Computed values

formula, case, theory, remark, areal density of contacts from the film's O to the electrode's Ni [per nm²], shortest length of contacts from the film's O to the electrode's Ni [Å], mean length of contacts from the film's O to the electrode's Ni [Å], areal density of contacts from the film's Hf to the electrode's Ni [per nm²], shortest length of contacts from the film's Hf to the electrode's Ni [Å], mean length of contacts from the film's Hf to the electrode's Ni [Å]
polar o-phase (Pca21) Hf₀.₅Zr₀.₅O₂ (001) layer between two grounded Ni (001) contacts, "6 cation planes, ordered alloy film, fcc Ni strained in-plane to the film, monodomain with abrupt interfaces, P from cubic fluorite, interface where P ends (points into the electrode)", r2SCAN+rVV10, not checked against measurements, 9.5, 1.98, 2.03, 13.3, 2.54, 2.86